Formula	Space group	Case	Theory	Remark	Result
a parallel bilayer of GaSe-type AlS in AbbA AbbA stacking	-	sites lettered from the bottom, anions in capitals	r2SCAN+rVV10	not checked against measurements	energy relative to AbbA BccB stacking 55.95 meV per unit cell; interlayer spacing between the facing atomic planes 3.842 Å
hydroxylated wurtzite ZnO(10-10), with 3.0 terminal OH, 3.0 bridging OH and 3.0 H2O per nm²	-	C atom (in CHO2; bonded to H and 2 O) of reacted HCOOH (split into CHO2 (on Zn) and H (on O)), coverage 0.75 per nm²	r2SCAN ΔSCF on r2SCAN+rVV10 geometries	not checked against measurements; other products may be lower	initial-state part of the C 1s shift (relative to C bonded to H and 2 O in gaseous HCOOH) -0.46 eV
a regular Ge-Ge bond with added O near the interface of nitrided GeO2 on Ge(001)	-	1.1 Å into the Ge from interface 2	HSE06	one site in one model; the defect moves or rebonds away from this site; not checked against measurements	binding energy (positive if bound) relative to a free O atom (charge 0 before and after) 4.78 eV; binding energy (positive if bound) relative to a free O atom (Fermi level at the VBM of Ge) 4.78 eV; binding energy (positive if bound) relative to a free O atom (Fermi level at mid-gap of Ge) 4.78 eV; binding energy (positive if bound) relative to a free O atom (Fermi level at the CBM of Ge) 4.78 eV
amorphous In-Zn-O with In:Zn = 2:1	-	Zn atom (bonded to 4 O; 3.58 Å from the defect) at interstitial H (charge -1; as H on metal; nearest metals In at 1.8 Å, In at 2.0 Å, Zn at 2.9 Å, Zn at 3.1 Å and In at 3.4 Å)	r2SCAN	not checked against measurements; a learned potential made the glass; usually not the lowest form at this charge; without the cell's charged background, about 0.2 eV higher per unit of positive charge; with the core hole its sign may differ	initial-state Zn 1s binding-energy shift (relative to its element's mean in the defect-free film) -0.46 eV; initial-state Zn 1s binding-energy shift (relative to the same atom without the defect) -0.32 eV
hydroxylated α-cristobalite SiO$_2$(101) with 4.9 single silanols per nm²	-	reaction O-Mn(C5H5)* + H2O → O-Mn(OH)* + CpH (co-reactant's ligand exchange; following O-H* + MnCp2 → O-Mn(C5H5)* + CpH; the grafted Mn is bonded to one O and one OH of the surface), periodic surface cell, 1.63 nm²	RPBE//r2SCAN+rVV10	not checked against measurements; the reference surface isn't in its lowest form; the reference surface relaxed to a lower form	adsorption energy before reaction (negative if bound) -0.28 eV; reaction energy (from the separated reactants to the separated products) -0.08 eV; reaction energy (from the separated reactants to the adsorbed products, before desorption) -0.33 eV; desorption energy of the gaseous product 0.25 eV
rutile GeO$_2$	P4$_2$/mnm	As$_{Ge}$–Sb$_{Ge}$ pair, charge 0, atom: As with 6 O at 1.91 to 2.14 Å, part of the defect	HSE06 ΔSCF on r2SCAN geometries	such values missed their lab check	core-level As 3d binding-energy shift (relative to As on Ge's site at charge +1) -2.51 eV
one Cl atom replacing one O atom in amorphous In-Zn oxide (In:Zn atomic ratio 1:2)	-	at the oxygen site bound to zinc at 1.96 and 2.03 Å and to indium at 2.06 and 2.46 Å prior to defect formation	r2SCAN	a learned potential made the glass; not checked against measurements; one site in one model; one of its charges may have a lower form; the ion has left its site, so it's more like an interstitial near a neutral vacancy; includes a lasting rearrangement of the glass; in a larger cell the conduction band may take its electrons	transition level below conduction band (+1/-1) -0.74 eV
B dopant at the coincidence-matched Ru(0001)–Ti(0001) heterointerface	-	one solute per 1.01 nm² of interface, lattice-matched at 16:13 surface cells with a 13.9° twist, mismatch strain of 2.2% and 2.2% taken up by Ti	r2SCAN	not checked against measurements; an idealized interface, with no sites tried inside the Ti; the conductor would break within itself first	free-surface segregation energy from an interstitial site in bulk Ru (negative if bound) (solute on the Ti fracture surface) -1.41 eV
perovskite BaZrO3 with 1 Ba vacancy and 1 O vacancy in 8 formula units	-	lowest arrangement found, stress-free, space group Amm2, pseudocubic axes a ≤ b ≤ c, single domain at 0 K and fixed strain	LDA	the same calculation in r2SCAN+rVV10 missed its lab check	lowest principal static permittivity 34.9; middle principal static permittivity 36.0; highest principal static permittivity 37.8
3C-SiC	F$\bar{4}$3m	Mn$_{Si}$, 3C polytype, charge 0, spin 3/2, about Cs symmetry, nucleus: C with 3 Si at 1.87 to 1.89 Å and 1 Mn at 1.97 Å, 1.97 Å from the atom with the most spin, mean of 2 alike	PBEsol on HSE06 geometries	-	isotropic ¹³C hyperfine coupling a -11.4 MHz; axial ¹³C hyperfine coupling b (A∥ = a + 2b) -1.59 MHz; net spin on the atom (in its Voronoi cell) -0.045 electrons
NbOI$_2$-type monolayer of NbOClBr (Cl above, Br below)	-	structure relaxed starting from a polar configuration	r2SCAN	not checked against measurements	calculated band gap 1.11 eV
polar Pca2₁ phase of ZrO$_2$ with 6.25 cat.% Mg and 6.25 cat.% W	-	no applied stress, Zr$_{28}$Mg$_2$W$_2$O$_{64}$ quasirandom supercell (one configuration), homogeneous reversal via polar-spacer layer interchange	LDA	not checked against measurements	energy of the reversed state relative to the start, with the dopants left in place 4.5 meV per formula unit; spontaneous polarization (half the charge switched along c) 55.9 μC/cm²
isolated TiO$_2$(101) slab of 6 cation layers cleaved from bulk anatase (I41/amd)	-	unterminated 2×1 slab cell, 39 Å², 1 Ge replacing Ti, dopants in the middle of the slab	PBEsol on r2SCAN+rVV10 geometries	not checked against measurements	solution energy (taking up rutile GeO2 and giving off rutile TiO2) 0.327 eV per Ge; magnitude of the change on doping in the vacuum-level step 0.02 eV
theta-Al$_2$O$_3$	C2/m	Si$_{Al}$–Vac$_{O}$ pair, charge 0, spin 1/2, on the Al site with 4 O at a mean 1.77 Å and the O site with 3 Al at a mean 1.79 Å, about C1 symmetry, nucleus: Al with 3 O at 1.81 to 1.87 Å and 1 Si at 2.45 Å, 2.99 Å from the atom with the most spin	DD-PBE0 on HSE06 geometries	the isotropic part lacks core polarization	isotropic ²⁷Al hyperfine coupling a 47.9 MHz; axial ²⁷Al hyperfine coupling b (A∥ = a + 2b) 17.8 MHz
amorphous Ga-Zn oxide (Ga:Zn = 2:1)	-	O atom (of those within 4 Å) whose 1s level changes most at interstitial H (charge -1)	r2SCAN ΔSCF	not checked against measurements; a learned potential made the glass; without the cell's charged background, about 0.2 eV higher per unit of positive charge; some sites include a lasting rearrangement of the glass; most sites probably have a lower form	core-level O 1s binding-energy shift (relative to its element's mean in the defect-free film, mean over 32 sites) -0.30 eV; core-level O 1s binding-energy shift (relative to its element's mean in the defect-free film, lowest of 32 sites) -1.07 eV; core-level O 1s binding-energy shift (relative to its element's mean in the defect-free film, highest of 32 sites) 0.73 eV; core-level O 1s binding-energy shift (relative to its element's mean in the defect-free film, mean over the 14 sites where it's bonded to 2 Ga and 1 Zn) -0.39 eV; core-level O 1s binding-energy shift (relative to its element's mean in the defect-free film, mean over the 4 sites where it's bonded to 2 Ga and 2 Zn) -0.04 eV; core-level O 1s binding-energy shift (relative to its element's mean in the defect-free film, mean over the 7 sites where it's bonded to 3 Ga) -0.01 eV
amorphous Ga-Zn-O with Ga:Zn = 5:1	-	Ga atom (bonded to 5 O at 1.91 to 2.05 Å), quenched structure 3, no defects	r2SCAN	such values missed their lab check; a learned potential made the glass	quadrupole coupling C_Q of ⁷¹Ga 13.4 MHz; field-gradient asymmetry η 0.59
GaN(1$\bar{1}$00)–SiO$_2$ interface structure	-	Ga atom (bonded to 1 O at 1.87 Å and 3 N at 1.92 to 2.07 Å; 2.8 Å from the defect's centre; 1.6 Å into the GaN from the interface) at an N vacancy with added 2 H (charge 0; spin moment 1 μB; 0.3 Å into the amorphous SiO2 from the interface) in a stack	HSE06 ΔSCF	atoms' shifts narrowly missed their lab check; one small model of the interface; the mean of any spin-split line; atoms move off their sites; a lower structure may be missing	core-level Ga 2p binding-energy shift (relative to the same atom without the defect) -0.19 eV
the aqueous oxidation of the Si-H bond of Si(OH)-H on an edge of a ten-atom cage cut from silicon and capped with H, as on a (100) face (a cluster model of silicon) by H2O2 with HF	-	3 further explicit waters, etchant at 1 mol/L, its parts already together, multistep oxidation	ωB97M-V/SMD//B3LYP-D4	this method missed its lab check; the change with temperature is unreliable	Gibbs energy barrier at 80 °C (largest rise from the reactants or any minimum reached first) 117.5 kJ/mol; log10 of the Eyring rate per bond in s⁻¹ (80 °C, 1 mol/L of preassociated etchant) -4.5
antiferrodistortive SrTiO$_3$	-	F$_{O}$–Mg$_{Ti}$ pair, charge 0, spin 1/2, on the O site with 4 Sr and 2 Ti at a mean 2.49 Å, about C1 symmetry, nucleus: Ti with 6 O at 1.85 to 2.09 Å, 2.02 Å from the atom with the most spin	DD-PBE0 on HSE06 geometries	this charge is never the stable one; some of the distortion may be the host's own	isotropic ⁴⁷Ti hyperfine coupling a 3.46 MHz; axial ⁴⁷Ti hyperfine coupling b (A∥ = a + 2b) -0.25 MHz; quadrupole coupling eQVzz/h of ⁴⁷Ti 16.0 MHz; net spin on the atom (in its Voronoi cell) -0.031 electrons
BN	F$\bar{4}$3m	Mg$_{B}$, lowest-energy structure taken separately for each charge	r2SCAN	not checked against measurements	relaxation volume (charge -1, Fermi level at the valence band top) 10.3 Å³; relaxation volume (charge -1, Fermi level at the conduction band bottom) 9.7 Å³; slope of the formation energy with tensile biaxial strain in the (001) plane (charge -1, Fermi level at the valence band top) -394 meV/%; slope of the formation energy with tensile strain under uniaxial stress along [110] (charge -1, Fermi level at the valence band top) -198 meV/%
gaseous SnH2(SiH3)	-	name: dihydrido(silyl)tin	binary-encounter-Bethe (BEB) theory on G0W0 levels//ωB97X-D3(BJ)	this method missed its lab check	peak total electron-impact ionization cross section 10.4 Å²
Si-O bond breaking by H2O in the water-solvated SiF$_3$-OSiH$_3$ cluster model of SiO$_2$	-	no additional explicit H2O molecules, 1 mol/L etchant, associative route	DLPNO-CCSD(T)/CBS//B3LYP-D4 plus ωB97M-V/SMD solvation	this method missed its lab check	Gibbs energy of the reactant complex relative to the separated reactants (25 °C) 14.6 kJ/mol; Gibbs energy of the first transition state relative to the separated reactants (Si-O forms, 25 °C) 29.1 kJ/mol; Gibbs energy of the first intermediate relative to the separated reactants (adduct, 25 °C) 26.1 kJ/mol; Gibbs energy of the second transition state relative to the separated reactants (H transfer, 25 °C) 124.2 kJ/mol; Gibbs energy of the second intermediate relative to the separated reactants (adduct, 25 °C) 45.6 kJ/mol; Gibbs energy of the third transition state relative to the separated reactants (Si-O breaks, 25 °C) 45.8 kJ/mol
hydroxylated m-HfO$_2$($\bar{1}$11) with terminal and bridging OH coverages of 2.3 and 2.3 nm⁻²	-	In atom (bonded to 3 Cl, and to 2 O of the surface) of intact adsorbed InCl3, θ = 0.76 nm⁻²	r2SCAN+rVV10	-	shortest bond length In-Cl 2.35 Å; longest bond length In-Cl 2.54 Å; shortest bond length In-O (to the surface) 2.12 Å; longest bond length In-O (to the surface) 2.29 Å; height above the adsorbate-free surface's top heavy atom 0.8 Å
aqueous reaction with reactants CH$_3$C(O)OOH and SiH$_2$(OH)(SiH$_3$) and products CH$_3$COOH and SiH(OH)$_2$(SiH$_3$)	-	undissociated species, c = 1 mol/L, pure H2O as implicit solvent only	ωB97M-V/C-PCM//B3LYP-D4	checked against only a few measurements	Gibbs energy of reaction at 25 °C -434.9 kJ/mol
InGaZnO$_4$ (indium gallium zinc oxide)	P2/m	Si$_{Ga}$–Vac$_{In}$ pair, ordered cation arrangement, at the In site with 6 O nearest neighbours, mean distance 2.19 Å, net magnetization 2 μB in charge state 0 and 1 μB in charge state -1	DD-r2SCAN	one charge is never the lowest (negative U); the same atoms are lower as another defect; such values missed their lab check	relaxation energy (charge 0, from the geometry of charge -1) 1.17 eV; Huang Rhys factor (charge 0, from the geometry of charge -1) 36; effective phonon energy (charge 0, along the 0/-1 configuration coordinate) 28 meV; relaxation energy (charge -1, from the geometry of charge 0) 1.29 eV; Huang Rhys factor (charge -1, from the geometry of charge 0) 35; effective phonon energy (charge -1, along the 0/-1 configuration coordinate) 33 meV
Al$_8$SbAs$_7$	F$\bar{4}$3m	Mo$_{i}$, alloy with ordered site occupancies	r2SCAN with HSE06 band edges	a lower state may be missing; less sure for a partly filled d or f shell; a charge may not be stable	transition level above valence band (+2/+1) 0.29 eV; transition level below conduction band (+2/+1) 1.36 eV
GaAlAs$_2$ (P-4m2) doped with carbon to 3.4×10²⁰ cm⁻³ (1.56% of the arsenic sites)	-	chemically ordered alloy, periodic neutral impurities, r2SCAN lattice of the undoped host	r2SCAN	not checked against measurements	change from spin-orbit coupling in the Fermi level's depth in the band (undoped host with as many holes in rigid bands) 0.074 eV
wurtzite BeO	P63mc	vacancy of O, net spin 0 μB at charge -2 and 1 μB at charge -3	r2SCAN	a lower electronic state was found; one charge is never the lowest (negative U); such energies were too low in their lab check	vertical photoionization energy (electron release from charge -3) 2.72 eV; vertical emission energy if radiative (hole capture at charge -3) 5.84 eV
amorphous In-Zn oxide (In:Zn = 5:1)	-	O atom (of a hydroxyl; neighbours Zn at 2.01 Å (which has 4 O), In at 2.08 Å (5 O), Zn at 2.30 Å (5 O); H at 1.000 Å; 1.0 Å from the defect) at interstitial H (charge -1; as a hydroxyl; nearest metals Zn at 2.5 Å, Zn at 2.6 Å, In at 2.7 Å, In at 2.7 Å and In at 2.8 Å)	HSE06 ΔSCF on r2SCAN geometries	a learned potential made the glass; it may ionize in a larger cell; metals trap two of the electrons, and in HSE06 such forms are almost never as stable as charge +1; without the cell's charged background, about 0.2 eV higher per unit of positive charge	core-level O 1s binding-energy shift (relative to its element's mean in the defect-free film) 0.37 eV
Ge-I	-	C$_{Ge}$–Vac$_{Ge}$ pair, at the measured lattice, charge -2, spin 1, about Cs symmetry, nucleus: Ge with 4 Ge at 2.44 to 2.48 Å, 3.55 Å from the atom with the most spin	PBEsol on HSE06 geometries	-	net spin on the atom (in its Voronoi cell) 0.031 electrons
BP (F-43m) with Si on 1.56% of the P sites (6.7×10²⁰ cm⁻³)	-	periodic array of neutral dopants, at the undoped r2SCAN lattice, no spin-orbit coupling	r2SCAN	not checked against measurements	shift of the valence band edge on doping (aligned at the host's cores) 0.107 eV; spectral weight kept by the valence band edge 94 %; share of the valence band edge on Si 2.6 %; shift of the conduction band edge on doping (aligned at the host's cores) 0.037 eV; spectral weight kept by the conduction band edge 99 %; share of the conduction band edge on Si 0.4 %
In-Ga-Zn oxide (amorphous, 2:3:1 metal atomic ratio)	-	Zn atom (bonded to 5 O at 2.01 to 2.19 Å), quenched structure 3, no defects	r2SCAN	such values missed their lab check; a learned potential made the glass	quadrupole coupling C_Q of ⁶⁷Zn -9.3 MHz; field-gradient asymmetry η 0.85